First-principles data

- Cd3ZnSe3Te(010) slab [Cm], film thickness 4.3 Å: DFT-HSE06 electron affinity χ 3.26 eV
- Al3As2Sb(010) slab [Pmn21], film thickness 12.4 Å: DFT-PBEsol electron affinity χ 4.39 eV
- Cs3CoH6(110) slab [Fm-3m], film thickness 12.4 Å: DFT-PBEsol electron affinity χ 1.36 eV
- Sn2S3 [P21/m], two-dimensional crystal, 2 monolayers: DFT-HSE06 electron affinity χ 4.48 eV; vs experiment: Sn2S3 (Pnma): electron affinity 3.56 eV (single crystal, 300 K, XPS and IPES)
- fluorite CeO2(110) slab, film thickness 9.5 Å: DFT-PBEsol electron affinity χ 3.28 eV; vs experiment: CeO2 (Fm-3m): electron affinity 4 eV (from conduction band minimum versus vacuum)
- Cs4BeP2 [R-3m], (11-20) surface, 12.0 Å film: DFT-r2SCAN electron affinity χ 1.23 eV
- NaMgCuF6(11-20) slab [P312], film thickness 5.1 Å: HISS (remark: doubtful: the run may have ended in a false, metastable or unconverged electronic or spin state) electron affinity χ 7.13 eV
- MgNiO3(0001) slab [R-3], film thickness 18.0 Å: TASK (remark: doubtful: the cell may not be fully relaxed) electron affinity χ 5.93 eV
- InSiTe3, sheet: DFT-HSE06 electron affinity χ 4.18 eV
- YBiO2I2 [P4mm], two-dimensional crystal, 2 monolayers: BEEF-vdW (remark: doubtful) electron affinity χ 4.78 eV
- Na2PdCl6, Na_Pd^0 center in a sheet, cell size N_atoms = 36: DFT-HSE06 electron affinity χ 7.94 eV
- Al2B3P4As(11-20) slab [R3m], film thickness 3.5 Å: DFT-r2SCAN electron affinity χ 4.42 eV
- NbSe2Br2 [C2/m], sheet, 2 layers: HISS+SOC electron affinity χ 3.77 eV
- GdNbO4(010) slab [P2/c], film thickness 10.9 Å: DFT-r2SCAN electron affinity χ 3.56 eV
- NbO2I, Br_I center in a sheet, with 25% bromine: HSEsol (remark: doubtful) electron affinity χ 4.73 eV
- InAlTe3 [P21/c], (100) surface, 12.4 Å film: mBEEF electron affinity χ 4.63 eV